{"compound": "amorphous aluminum zirconium oxide (Zr/(Al+Zr) = 0.4)", "method": "r²SCAN+rVV10", "remark": "a learned potential made the glass", "harmonic heat capacity (100 K) [J/(g K)]": 0.191, "harmonic heat capacity (150 K) [J/(g K)]": 0.321, "harmonic heat capacity (200 K) [J/(g K)]": 0.431, "harmonic heat capacity (250 K) [J/(g K)]": 0.518, "harmonic heat capacity (300 K) [J/(g K)]": 0.584, "harmonic heat capacity (400 K) [J/(g K)]": 0.672}
{"compound": "amorphous Hf50Ta50 oxide", "method": "r²SCAN+rVV10", "remark": "a learned potential made the glass", "harmonic heat capacity (100 K) [J/(g K)]": 0.119, "harmonic heat capacity (150 K) [J/(g K)]": 0.176, "harmonic heat capacity (200 K) [J/(g K)]": 0.220, "harmonic heat capacity (250 K) [J/(g K)]": 0.254, "harmonic heat capacity (300 K) [J/(g K)]": 0.279, "harmonic heat capacity (400 K) [J/(g K)]": 0.313}